anatase-type SnO2 in I41/amd
functional: DFT-LDA
E_f: -1.77 eV per atom
experimental value: SnO2 (P42/mnm): formation enthalpy -138.1 kcal/mol (291 K)

tetragonal Zn2Pt5Cu in I4/mmm, No. 139
functional: GGA-PBEsol
E_f: -0.34 eV per atom

AuNi3 in Pm-3m
functional: r²SCAN
E_f: 0.12 eV per atom

orthorhombic Au3Cu2 in Immm, No. 71
functional: SevenNet-0 (machine-learned potential)
remark: doubtful: it relaxed to a cell whose proportions differ from the given one's by over 8%
E_f: -0.03 eV per atom

orthorhombic CdSb2 in Pna2_1, No. 33
functional: optB86b-vdW
remark: doubtful: it includes the strain energy of another functional's geometry
E_f: 0.07 eV per atom

tetragonal MoCuZn2 in P4/mmm, No. 123
functional: PET-OMAD-S (machine-learned potential)
E_f: 0.01 eV per atom

cubic VRh in Pm-3m, No. 221
functional: DFT-LDA
E_f: -0.13 eV per atom

Fe2Sb2O7 in C2/m
functional: r²SCAN
remark: not the ground state
E_f: -1.31 eV per atom

Na4KI5 in Immm
functional: GGA-PBEsol
E_f: -1.45 eV per atom

trigonal CsRb3K2As2 in P3m1, No. 156
functional: HSE
E_f: -0.33 eV per atom

monoclinic Ca2BiSbO6 in C2/m, No. 12
functional: HSE
E_f: -2.02 eV per atom

alpha-tin selenide in Pnma, No. 62
functional: HSE
remark: doubtful: it includes the strain energy of another functional's geometry
E_f: -0.44 eV per atom
experimental value: formation enthalpy -21.5 kcal/mol (298 K)

monoclinic MgCdZn2TeS3 in Cm, No. 8
functional: DFT-LDA
E_f: -0.82 eV per atom

monoclinic Au2Ga2SSe3 in C2, No. 5
functional: PET-OMat-S (machine-learned potential)
E_f: -0.36 eV per atom

cubic AlLaAgIn in F-43m, No. 216
functional: BEEF-vdW
E_f: -0.24 eV per atom

Sc2In2S in R-3m
functional: r²SCAN
E_f: -1.05 eV per atom

half-Heusler TiPtSn
functional: GGA-PBEsol
E_f: -0.85 eV per atom

cubic Cs2PbBr6 in Fm-3m, No. 225
functional: HSE
E_f: -1.27 eV per atom

Ti2Ta4N3 in Cm
functional: r²SCAN
E_f: -1.21 eV per atom

monoclinic LaHgHfBi3 in P2_1/m, No. 11
functional: r²SCAN+D3(BJ)
E_f: -0.49 eV per atom

AlNbO4 in I41md
functional: GGA-PBEsol
E_f: -2.84 eV per atom

tetragonal Ni2CuGa in I-4m2, No. 119
functional: GGA-PBEsol
E_f: -0.24 eV per atom

monoclinic WMoGeSi3 in Cm, No. 8
functional: PET-OMAD-S (machine-learned potential)
E_f: -0.42 eV per atom

Zr3Sb in Pmmn
functional: r²SCAN+D3(BJ)
E_f: -0.47 eV per atom

tetragonal BaHgF4 in P4/mmm, No. 123
functional: SevenNet-0 (machine-learned potential)
E_f: -2.57 eV per atom

PtAl3 in P21/m
functional: PET-MAD-S 1.6 (machine-learned potential)
E_f: -0.51 eV per atom

rhombohedral NaGaH in R-3m, No. 166
functional: WC
E_f: -0.20 eV per atom

rhombohedral In7As2Sb5 in R3m, No. 160
functional: r²SCAN+D3(BJ)-ATM
E_f: -0.24 eV per atom

Cs2AcLaSe2S2 in P2/m
functional: GGA-PBEsol
E_f: -1.84 eV per atom

trigonal Ta2ZrTiN4 in P3m1, No. 156
functional: vdW-DF3-opt2
E_f: -1.59 eV per atom

monoclinic Cs2CaCd2Te4 in C2/m, No. 12
functional: BEEF-vdW
E_f: -1.01 eV per atom

Ir2ZnGa in P4/mmm
functional: GGA-PBEsol
E_f: -0.33 eV per atom